[SevenNet-l3i5 (machine-learned potential)] hexagonal Pb2AuCu3Zr3 in P-62m (remark: doubtful: the cell and its end members may not have kept one structure): enthalpy of mixing ΔH_mix from the P-62m end members Zr3Cu4Pb2 and Zr3Au4Pb2 = -40.14 meV/atom